Simulation summary

* rhombohedral GeSe: DFT-LDA E_f -0.25 eV per atom; vs measured: GeSe (Pnma): formation enthalpy = -50.3 kJ/mol (298.15 K)
* hexagonal Zr5Bi3As in P63/mcm: DFT (PBE) lattice parameter a 8.809 Å, unit-cell edge length c 6.085 Å, crystallographic density Dx 9.403 g cm⁻³, average nearest-neighbor distance 2.908 Å
* orthorhombic Au2Ag2SnSb in Pmm2: DFT (PBEsol) computed band gap 0.00 eV
* tetragonal Ca2In3As3 in P4mm, under uniaxial strain of -0.5% in the [110] direction: r2SCAN meta-GGA DOS within ~0.2 eV of EF 0.258 states/eV per atom